## TlAgHgS2 (C2/m)
r2SCAN+rVV10 results
principal component of the electric field gradient at the thallium site: 4.93 ×10²¹ V/m²
(V$_{xx}$ − V$_{yy}$)/V$_{zz}$ at the Tl site: 0.59
principal component of the electric field gradient at the silver site: 20.0 ×10²¹ V/m²
(V$_{xx}$ − V$_{yy}$)/V$_{zz}$ at the Ag site: 0.24

## Cs$_2$RbCeCl$_6$ (Fm-3m)
r2SCAN+U results
principal component of the electric field gradient at the cesium site: 0.00 ×10²¹ V/m²
principal component of the electric field gradient at the rubidium site: 0.00 ×10²¹ V/m²
principal component of the electric field gradient at the cerium site: 0.00 ×10²¹ V/m²
principal component of the electric field gradient at the chlorine site: 0.85 ×10²¹ V/m²
(V$_{xx}$ − V$_{yy}$)/V$_{zz}$ at the Cl site: 0.00
unsigned quadrupole coupling constant (QCC) of Cl: 1.69 MHz